{"formula": "HfZrO4", "sg": "Pc", "case": "Au on Hf's site, net spin 0 μB at charge +1 and 1 μB at charge 0", "xc": "DD-r2SCAN", "remark": "such values missed their lab check", "vertical emission energy for radiative capture of an electron by the defect in charge state +1 [eV]": 3.01, "E_opt (vertical), electron photoionization to the conduction band from charge 0 [eV]": 6.18}
{"formula": "monoclinic HfO2", "case": "vacancy-vacancy pair (V_O–V_O), at O sites with 4 Hf neighbors (average 2.20 Å) and 3 Hf neighbors (average 2.08 Å), spin moment 1 μB in the +1 charge state and 0 μB in the 0 charge state", "xc": "HSE06 hybrid DFT", "remark": "such energies were too low in their lab check", "vertical emission energy for radiative capture of an electron by the defect in charge state +1 [eV]": 0.81, "E_opt (vertical), electron photoionization to the conduction band from charge 0 [eV]": 2.36}